DFT results

| Formula | Case | Functional | Result |
|---|---|---|---|
| pair of neutral Se and Tl atoms in vacuum | lowest electronic state found, positive when Tl carries the partial positive charge | scalar-relativistic r2SCAN | dipole moment at a separation of 1.4 Å 0.10 D; dipole moment at a separation of 1.5 Å 0.39 D; dipole moment at a separation of 1.6 Å 0.70 D; dipole moment at a separation of 1.8 Å 1.41 D; dipole moment at a separation of 2 Å 2.17 D; dipole moment at a separation of 2.2 Å 2.94 D |
| gaseous CaMe | name: methylcalcium | ωB97M-V without VV10//ωB97X-D3(BJ) | dipole moment μ 2.36 D |
| gaseous Al(NMe2)2(OiPr) | - | PBE0-D3(BJ) | μ 0.89 D; HOMO energy level -5.93 eV; calculated E_gap (HOMO-LUMO) 5.61 eV; ZPE correction to the electronic energy 691.5 kJ mol⁻¹; S°_298 525 J/(mol K); strongest IR band position (harmonic) 2971 cm-1 |
| gaseous MoH2CpCl | - | ωB97X-D3(BJ) | μ 3.73 D |
| gaseous ZrF4(AsH3) | - | PBE0-D3(BJ) | μ 3.54 D; HOMO energy level -8.98 eV; calculated E_gap (HOMO-LUMO) 7.98 eV; ZPE correction to the electronic energy 83.8 kJ mol⁻¹; S°_298 423 J/(mol K); strongest IR band position (harmonic) 660 cm-1 |
| gaseous TiEtCl3 | name: trichloro(ethyl)titanium | ωB97M-V without VV10//ωB97X-D3(BJ) | dipole moment μ 2.11 D |
| gaseous TiCl4(py) | py: pyridine | PBE0-D3(BJ) | μ 7.12 D; HOMO energy level -8.35 eV; calculated E_gap (HOMO-LUMO) 5.14 eV; ZPE correction to the electronic energy 255.2 kJ mol⁻¹; S°_298 477 J/(mol K); strongest IR band position (harmonic) 473 cm-1 |
| pair of neutral Al and Bi atoms in vacuum | lowest electronic state found, positive when Bi carries the partial positive charge | scalar-relativistic r2SCAN | dipole moment at a separation of 2 Å -1.93 D; dipole moment at a separation of 2.2 Å -0.77 D; dipole moment at a separation of 2.4 Å -1.06 D |
| gaseous Si2H6 | - | PBE0-D3(BJ) | μ 0.00 D; HOMO energy level -8.38 eV; calculated E_gap (HOMO-LUMO) 8.18 eV; ZPE correction to the electronic energy 127.6 kJ mol⁻¹; S°_298 274 J/(mol K); strongest IR band position (harmonic) 834 cm-1 |
| gaseous ZrHF3 | name: trifluorohydridozirconium | ωB97M-V without VV10//ωB97X-D3(BJ) | dipole moment μ 0.01 D |
| gaseous YOCl | name: chlorooxoyttrium | ωB97M-V without VV10//ωB97X-D3(BJ) | dipole moment μ 7.41 D |
| gaseous ZrCp2Cl2 | - | PBE0-D3(BJ) | molecular dipole moment 4.56 D; HOMO energy level -6.99 eV; calculated ΔE_HOMO-LUMO 5.19 eV; zero-point correction 452.9 kJ mol⁻¹; absolute entropy at 298 K and standard pressure 470 J/(mol K) |
| gaseous nPrNH2 | name: propylamine | ωB97M-V without VV10//ωB97X-D3(BJ) | dipole moment μ 1.40 D; static electronic polarizability (α_xx + α_yy + α_zz)/3 7.56 Å3 |
| gaseous GaH3(SMe2) | name: (dimethyl sulfide)trihydridogallium | ωB97M-V without VV10//ωB97X-D3(BJ) | dipole moment μ 4.37 D |
| gaseous TeCl(OSiMe3) | - | PBE0-D3(BJ) | μ 2.10 D; HOMO energy level -6.16 eV; calculated E_gap (HOMO-LUMO) 4.01 eV; ZPE correction to the electronic energy 304.9 kJ mol⁻¹; S°_298 459 J/(mol K); strongest IR band position (harmonic) 887 cm-1 |
| pair of neutral S and Fe atoms in vacuum | lowest electronic state found, positive when Fe carries the partial positive charge | scalar-relativistic r2SCAN | dipole moment at a separation of 0.5 Å 4.96 D; dipole moment at a separation of 0.6 Å 4.40 D; dipole moment at a separation of 0.7 Å 3.75 D; dipole moment at a separation of 0.8 Å 3.49 D; dipole moment at a separation of 0.9 Å 2.61 D; dipole moment at a separation of 1 Å 1.90 D |